Calculated properties

ωB97X-D3(BJ) gives the transition state of the gas-phase reaction Ru(C2H5)Cp(CO)2 + cyclo[CH2SiH2CH2SiH2] → Ru(CH2SiH2CH2SiH2CH2CH3)Cp(CO)2 (singlet path, step 1 of 2; second reactant: a molecular model of a carbosilane ring of two Si; surface modeled: a low-k organosilicate) a d(Ru–C) for the bond broken by the reaction of 2.15 Å, a bond order (Mayer) of the Ru–C bond broken on going from reactants to products of 0.86, a d(Si–C) for the bond broken by the reaction of 2.03 Å, a bond order (Mayer) of the Si–C bond broken on going from reactants to products of 0.76, a Ru–C separation for the bond created by the reaction of 2.34 Å and a Mayer bond order (MBO) of the Ru–C bond created during the reaction of 0.39.
ωB97X-D3(BJ) gives the transition state of the gas-phase reaction Ru(C2H5)Cp(CO)2 + SiH(OSiH3)3 → RuHCp(CO)2 + Si(OSiH3)3(CH2CH3) (singlet path; second reactant: a molecular model of a hydride; surface modeled: silica) a length of the breaking Ru–C bond of 2.25 Å, a Mayer bond order of the breaking Ru–C bond of 0.44, a length of the breaking Si–H bond of 2.09 Å, a Mayer bond order of the breaking Si–H bond of 0.16, a length of the forming Ru–H bond of 1.54 Å and a Ru–H Mayer bond order (forming bond) of 0.77.